## isolated system of one neutral technetium atom and one neutral rhodium atom, lowest state found, a positive value means Rh is the positive end of the dipole
scalar-relativistic r²SCAN results
μ at 0.3 Å separation: -0.07 D
μ at 0.35 Å separation: 0.60 D
μ at 0.4 Å separation: -0.51 D
μ at 0.45 Å separation: -0.97 D
μ at 0.5 Å separation: -1.51 D
μ at 0.6 Å separation: 0.50 D

## α-cristobalite SiO<sub>2</sub>(101) surface with 4.9 NH<sub>2</sub>/nm², band of the rock of NH2 bonded to Si (2 modes per cell) at the reacting site after the step N-H* + Hf(NEtMe)4 → N-Hf(NEtMe)3* + HNEtMe, slab model with a cell area of 1.6 nm²
r²SCAN+rVV10 results
remark: not checked against measurements; one of several forms of this termination; the product may have lower forms
integrated IR absorption intensity per cell, polarised along the surface normal: 10 km/mol